Calculated properties

crystal  case  functional  remark  bonded Mo–O distance [angstrom]  shortest Mo–Mo bond length [angstrom]  longest Mo–Mo bond length [angstrom]  d_min(Mo_surf–O_ads) [angstrom]  max. Mo-O bond length (substrate-adsorbate) [angstrom]
Mo(110), with half a layer of O in threefold hollows (2×1)  surface Mo atom (bonded to O and 10 Mo, and to 2 O of the adsorbate; 1.1 Å below the adsorbate-free surface's top heavy atom; one of 3 alike) beside intact adsorbed RuO4, coverage 0.89 per nm²  r2SCAN+rVV10  partly dissociated, with a bond stretched by over 18%; at best metastable, as a reacted form is lower; a bond of the surface opens  2.08  2.71  3.19  2.05  2.18